Simulation summary

compound  space group  system  functional  work function [eV]
Y6BSe3S2  C2/m  (010) surface, 5.9 Å film  rev-vdW-DF2  3.01
Fe4Al3  -  (001) film, about 10 Å thick ({100} on the underlying cubic axes), with In for the outermost Al  AM05  3.69